Simulation summary

dried amorphous SiO2, with strained, exposed Si and 1.4 free OH per nm², surface Si atom (bonded to 4 O, and to N of the adsorbate; 1.4 Å below the adsorbate-free surface's top heavy atom) beside intact adsorbed SiH3(NiPr2), coverage 0.69 per nm² / r²SCAN+rVV10 (remark: one small patch, and a learned potential made the glass; the surface is metastable, as it has a lower form; at best metastable, as a reacted form is lower) / shortest bond length Si-O: 1.70 Å / longest bond length Si-O: 1.75 Å / bond length Si-N (to the adsorbate): 1.98 Å